At the rev-vdW-DF2 level, an ordered monolayer of the thiol C10H5F17S (R-SH → RS* + H*, R = 1H,1H,2H,2H-perfluorodecyl, H* on a surface anion) on clean (0001) facet of α-phase Al2O3 (2.56 molecules per nm², 1 per cell) shows a tail gauche bond count of 1 per cell, an average number of bonds to the surface of 2 per molecule, a d(F_mol–Al_surf) of 2.04 Å and a d(S_mol–Al_surf) of 2.23 Å.
According to rev-vdW-DF2, an ordered monolayer of the amine C8H19N (R-NH2 → RNH2*, R = octyl) on unmodified cobalt (0001) (5.44 molecules per nm², 2 per cell) has a tail gauche bond count of 0 per cell, an average number of bonds to the surface of 1 per molecule and an average N–Co bond length (molecule–surface) of 2.14 Å.
At the rev-vdW-DF2 level, an ordered monolayer of the carboxylic acid C13H23F3O2 (R-COOH → RCOO* + ½ H2, R = 12,12,12-trifluorododecyl) on unmodified copper (111) (3.04 molecules per nm², 1 per cell) shows a tail gauche bond count of 0 per cell, an average number of bonds to the surface of 2 per molecule and an average O–Cu bond length (molecule–surface) of 2.00 Å.
According to rev-vdW-DF2, an ordered monolayer of the phosphonic acid C12H24F3O3P (R-PO(OH)2 → RPO3H* + ½ H2, R = 12,12,12-trifluorododecyl) on unmodified ruthenium (0001) (3.97 molecules per nm², 1 per cell) has a tail gauche bond count of 0 per cell, an average number of bonds to the surface of 3 per molecule and an average O–Ru bond length (molecule–surface) of 2.25 Å.
At the rev-vdW-DF2 level, an ordered monolayer of the amine C12H27N (R-NH2 → RNH2*, R = dodecyl) on bare monoclinic HfO2(001) substrate (2.53 molecules per nm², 2 per cell) (remark: includes a rearrangement of the surface) shows a tail gauche bond count of 0 per cell, an average number of bonds to the surface of 1 per molecule and an average N–Hf bond length (molecule–surface) of 2.33 Å.
According to rev-vdW-DF2, an ordered monolayer of the phosphonic acid C11H25O4P (R-PO(OH)2 → RPO3H* + H*, R = 11-hydroxyundecyl, H* on a surface anion) on bare anatase TiO2(101) (2.58 molecules per nm², 1 per cell) has a tail gauche bond count of 0 per cell, an average number of bonds to the surface of 2 per molecule and an average O–Ti bond length (molecule–surface) of 2.01 Å.
According to rev-vdW-DF2, an ordered monolayer of the thiol C4H10S (R-SH → RS* + ½ H2, R = butyl) on unmodified tungsten (110) (4.72 molecules per nm², 1 per cell) has a tail gauche bond count of 0 per cell, an average number of bonds to the surface of 3 per molecule and an average S–W bond length (molecule–surface) of 2.50 Å.
At the rev-vdW-DF2 level, an ordered monolayer of the carboxylic acid C11H5F17O2 (R-COOH → RCOO* + ½ H2, R = 1H,1H,2H,2H-perfluorodecyl) on adsorbate-free TiN(100) (2.8 molecules per nm², 1 per cell) shows a tail gauche bond count of 0 per cell, an average number of bonds to the surface of 2 per molecule and an average O–Ti bond length (molecule–surface) of 2.08 Å.
At the rev-vdW-DF2 level, an ordered monolayer of the alkene C12H7F17 (Ge-H* + R-CH=CH2 → Ge-CH2CH2R*, R = 1H,1H,2H,2H-perfluorodecyl) on H/Ge(100)-(2×1) (1 H on each dimer atom) (3.13 molecules per nm², 2 per cell) shows a tail gauche bond count of 0 per cell, an average number of bonds to the surface of 1 per molecule and an average C–Ge bond length (molecule–surface) of 2.00 Å.
According to rev-vdW-DF2, an ordered monolayer of the silanetriol C11H24O3Si (O-H* + R-Si(OH)3 → O-Si(OH)2R* + H2O, R = undec-10-enyl) on α-quartz SiO2(0001) with 9.7 geminal silanols per nm² (3.25 molecules per nm², 2 per cell) (remark: the silanes aren't cross-linked; includes a rearrangement of the surface) has a tail gauche bond count of 0 per cell, an average number of bonds to the surface of 1 per molecule and an average Si–O bond length (molecule–surface) of 1.66 Å.
At the rev-vdW-DF2 level, an ordered monolayer of the carboxylic acid C12H24O3 (R-COOH → RCOO* + ½ H2, R = 11-hydroxyundecyl) on bare Mo(110) (4.09 molecules per nm², 2 per cell) (remark: a carboxylate has bent over, and binds through its carbon too) shows a tail gauche bond count of 0 per cell, an average number of bonds to the surface of 6 per molecule, an average O–Mo bond length (molecule–surface) of 2.18 Å and an average C–Mo bond length (molecule–surface) of 2.43 Å.
At the rev-vdW-DF2 level, an ordered monolayer of the carboxylic acid C12H24O3 (R-COOH → RCOO* + H*, R = 11-hydroxyundecyl, H* on a surface anion) on adsorbate-free Cu2O(111) (4.84 molecules per nm², 3 per cell) (remark: a non-stoichiometric surface may be more stable; not every molecule is bonded to the surface; protons moved, so the layer isn't quite the equation's product; includes a rearrangement of the surface) shows a tail gauche bond count of 0 per cell, an average number of bonds to the surface of 1 per molecule and an average O–Cu bond length (molecule–surface) of 2.05 Å.